First-principles data

compound; space group; case; theory; remark; result
Sn4GeSi7; Cm; -; DFT (PBEsol); -; N(E) within ~0.4 eV of E_F 0.160 states/eV per atom
TaVN2; P3m1; -; WC; -; N(E) within ~0.4 eV of E_F 0.558 states/eV per atom
LaFe4Sb12; Im-3; +2.25% biaxial strain parallel to (111); TPSS; -; "N(E) within ~0.4 eV of E_F 0.338 states/eV per atom; spin polarisation of the electronic states near the Fermi level -49.14 %; largest local magnetic moment (spin contribution) 0.406 μB"
Ti5Ga4; P63/mcm; +3% axial strain in the [0001] direction; DFT (PBEsol); -; "N(E) within ~0.4 eV of E_F 1.069 states/eV per atom; strain energy 7.360 meV atom⁻¹; uniaxial stress (tension positive) 5.417 GPa"
PtSSe; P3m1; -2% axial strain in the [1-100] direction; optB88-vdW; -; N(E) within ~0.4 eV of E_F 0.203 states/eV per atom
Sn2Re2S7Se; Pm; -; DFT (PBE); -; N(E) within ~0.4 eV of E_F 0.365 states/eV per atom
Hf3ScTi4Si8; Pm; +2.4% (001) biaxial strain, out-of-plane dimension fixed; r2SCAN meta-GGA; -; N(E) within ~0.4 eV of E_F 0.396 states/eV per atom
Pt3NiSi4; P21/m; -; DFT (PBEsol); -; N(E) within ~0.4 eV of E_F 0.263 states/eV per atom
Ta2Co21B6; Fm-3m; -; DFT-LDA; -; "N(E) within ~0.4 eV of E_F 1.130 states/eV per atom; spin polarisation of the electronic states near the Fermi level -31.75 %; largest local magnetic moment (spin contribution) 1.469 μB"
Pb2Si6C5Ge3; P3m1; -; rev-vdW-DF2; -; N(E) within ~0.4 eV of E_F 0.263 states/eV per atom
PdRh2O4; Fd-3m; -; DFT-LDA; doubtful; N(E) within ~0.4 eV of E_F 0.835 states/eV per atom
Li8WO6; R-3; -; DFT (PBE); doubtful; N(E) within ~0.4 eV of E_F 0.448 states/eV per atom